{"formula": "non-polar Pbcn phase of Hf0.5Zr0.5O2 with 6.25% of the cations replaced by Zn and 6.25% by W", "case": "stress-free, one quasi-random Hf14Zr14Zn2W2O64 cell", "xc": "r2SCAN+rVV10", "W effective coordination number": 5.6, "mean W bond length [Å]": 1.908, "O effective coordination number": 2.8, "mean O bond length [Å]": 2.063}